{"compound": "the gas-phase reaction CuCl(C2H4) → CuCl + C2H4", "method": "ωB97M-V//PBE0-D3(BJ)", "remark": "this method missed its lab check; unsure, as CCSD(T) disagrees", "bond-breaking enthalpy at 298 K [kJ/mol]": 150.4, "reaction free energy at 298 K and 1 bar [kJ/mol]": 108, "reaction free energy at 500 K and 1 bar [kJ/mol]": 79, "reaction free energy at 700 K and 1 bar [kJ/mol]": 51}
{"compound": "the gas-phase reaction ScCl3(thf) → ScCl3 + THF", "system": "thf: tetrahydrofuran", "method": "ωB97M(2)//PBE0-D3(BJ)", "remark": "not checked against measurements", "bond-breaking enthalpy at 298 K [kJ/mol]": 166.0}
{"compound": "gas-phase reaction Hf(OMe)4(PMe3) → Hf(OMe)4 + PMe3", "method": "PBE0-D3(BJ)", "remark": "not checked against measurements", "bond-breaking enthalpy at 298 K [kJ/mol]": 51.1, "ΔrS(298 K, 1 bar) [J/(mol K)]": 143}
{"compound": "gas-phase reaction LaCp2(vinyl) → LaCp2 + vinyl", "method": "ωB97M(2)//PBE0-D3(BJ)", "remark": "not checked against measurements", "bond-breaking enthalpy at 298 K [kJ/mol]": 330.8}